Calculated properties

We ran LDA on ordered SnSe$_{0.2}$Te$_{0.8}$ in C2/m, no. 12 (remark: doubtful: it includes the strain energy of another functional's geometry) and found that its ΔE$_f$ is -0.28 eV atom⁻¹. We ran PBE+U on Cr$_5$Fe$_3$O$_{14}$ in P31m, no. 157 and found that its ΔE$_f$ is -1.56 eV atom⁻¹. When Sc2MnSiN4 in P-6m2 is calculated with PW91 (remark: doubtful: it includes the strain energy of another functional's geometry), the ΔE$_f$ is -0.78 eV atom⁻¹. When trigonal Re2S3Te in P3m1 is calculated with r²SCAN (remark: doubtful: it includes the strain energy of another functional's geometry), the ΔE$_f$ is -0.17 eV atom⁻¹. We ran MACE-MPA-0 (machine-learned potential) on MnCo3PbSn3 in R3 and found that its ΔE$_f$ is 0.21 eV atom⁻¹. When NaAgCl$_2$ in P4/mmm, no. 123 is calculated with revPBE, the ΔE$_f$ is -1.10 eV atom⁻¹. We ran r²SCAN on In$_6$Al$_2$N$_7$As in Cm, no. 8 (remark: doubtful: it includes the strain energy of another functional's geometry) and found that its ΔE$_f$ is -0.27 eV atom⁻¹. We ran GGA-PBE on Sr$_2$ZrSnO$_6$ in P4/mmm, no. 123 (remark: doubtful: it includes the strain energy of another functional's geometry) and found that its ΔE$_f$ is -2.86 eV atom⁻¹.